Simulation summary

tetragonal bismuth aluminum oxide (BiAlO₄) (I4₁md) by DFT-HSE06 → theoretical minimum direct energy gap 1.32 eV
rhombohedral Bi₂GeI₂ (R3̄m) by r²SCAN+rVV10 → theoretical minimum direct energy gap 0.36 eV
trigonal TiLaSbO₆ (P312) by DFT-HSE06 → theoretical minimum direct energy gap 4.83 eV
hexagonal CuLu₃SiS₇ (P6₃) by DFT-HSE06 → theoretical minimum direct energy gap 3.08 eV
cubic zinc iridium sulfide (ZnIr₂S₄) (Fd3̄m) by DFT-HSE06 → theoretical minimum direct energy gap 2.13 eV
tetragonal GaNaGeO₄ (I4̄) by DFT-HSE06 → theoretical minimum direct energy gap 5.33 eV
orthorhombic tin oxide (SnO) (Pmc2₁) by DFT-HSE06 → theoretical minimum direct energy gap 2.08 eV [expt.: SnO (P4/nmm): smallest direct gap 2.5 eV]
monoclinic potassium titanium oxide (K₂Ti₂O₅) (C2/m) by DFT-HSE06 → theoretical minimum direct energy gap 5.05 eV